Computed values

According to DD-PBE0 on HSE06 geometries, the complex formed by magnesium substituting for indium and molybdenum substituting for indium in cubic indium oxide (charge +1, spin 1/2, on the In site with 6 O at a mean 2.18 Å and the In site with 6 O at a mean 2.19 Å, about C1 symmetry, nucleus: In with 6 O at 2.11 to 2.43 Å, 3.41 Å from the atom with the most spin) has a quadrupolar coupling constant C_Q of ¹¹⁵In of 121 MHz and a Voronoi spin population of the atom of 0.002 electrons.